Al2 Ga1 Sb3 (P3m1, #156), ε_biax = +1.6% in the (10-10) plane; PET-OMAD-S+D3(BJ) (machine-learned potential); softest optical mode frequency at q = 0 (negative if unstable): 42.14 cm-1
F6 Lu1 Sc1 (P2/m, #10), at the lattice parameters of YLuF6; DFT (r2SCAN); softest optical mode frequency at q = 0 (negative if unstable): -95.25 cm-1; mean clamped-ion dielectric constant: 2.444; mean long-wavelength refractive index: 1.563
wurtzite AlN (P63mc, #186), uniaxial [11-20] strain of +1.5%, laterally clamped; DFT (PBEsol); softest optical mode frequency at q = 0 (negative if unstable): 235.7 cm-1; mean clamped-ion dielectric constant: 4.594 [lab value: unstrained AlN (P63mc): electronic permittivity = 4.6]
O3 Sr1 Ti1 (Amm2, #38), +0.8% uniaxial strain parallel to [100]; DFT (PBEsol); softest optical mode frequency at q = 0 (negative if unstable): -107.8 cm-1; mean long-wavelength refractive index: 2.507 [lab value: unstrained O3 Sr1 Ti1 (Pm-3m): refractive index = 2.41 (visible light)]
Al1 As1 Ga2 Sb2 (Imm2, #44); PET-MAD-S 1.6 (machine-learned potential); softest optical mode frequency at q = 0 (negative if unstable): 61.11 cm-1
Ge1 O8 Si2 Sn1 (Cmm2, #35); rigid-ion Morse (force field); softest optical mode frequency at q = 0 (negative if unstable): -47.87 cm-1
In3 N7 Sc3 Y1 (I4mm, #107); PET-OMat-S (machine-learned potential); softest optical mode frequency at q = 0 (negative if unstable): 73.34 cm-1
B2 N1 P1 (P3m1, #156), (11-20) biaxial strain, ε∥ = +2%, ε⊥ = 0; PET-MAD-S 1.6 (machine-learned potential); softest optical mode frequency at q = 0 (negative if unstable): 305.1 cm-1